CaYTe2 (R-3m) | r2SCAN+rVV10 | magnetic moment: 0.0 μB/atom
NaTlTe2 (R-3m, no. 166) | r2SCAN+rVV10 | magnetic moment: 0.0 μB/atom
CsLiHfS3 (Cmcm, no. 63) | DFT-r2SCAN | magnetic moment: 0.0 μB/atom
MgZrS2 (P4/mmm, no. 123) | DFT-PBEsol | magnetic moment: 0.0 μB/atom
Zr4Si3Sb5 (P-4m2, no. 115) | r2SCAN+rVV10 | magnetic moment: 0.0 μB/atom
LaSnSb2 (C222_1, no. 20) | r2SCAN+rVV10 | magnetic moment: 0.0 μB/atom
NbFeB (P-62m) | DFT-PBEsol (remark: the magnetic order is undecided) | magnetic moment: 0.0 μB/atom
Pb2MgWO6 (R-3) | DFT-r2SCAN | magnetic moment: 0.0 μB/atom
Tl2MgHfS4 (C2/c, no. 15) | r2SCAN+rVV10 | magnetic moment: 0.0 μB/atom
ThMn2Al5 (Immm, no. 71) | DFT-r2SCAN | magnetic moment: 0.7 μB/atom
Lu3In (Pm-3m) | DFT-r2SCAN | magnetic moment: 0.0 μB/atom
CaCoH3 (Pm-3m, no. 221) | DFT-r2SCAN | magnetic moment: 0.0 μB/atom
LaNiZn (P-62m, no. 189) | DFT-r2SCAN | magnetic moment: 0.0 μB/atom
Ta2Ni3Ge (P6_3/mmc, no. 194) | DFT-r2SCAN | magnetic moment: 0.5 μB/atom
Ca3BiCl3 (Pm-3m, no. 221) | r2SCAN+rVV10 | magnetic moment: 0.0 μB/atom
Sc2PbC MAX phase | r2SCAN+rVV10 | magnetic moment: 0.0 μB/atom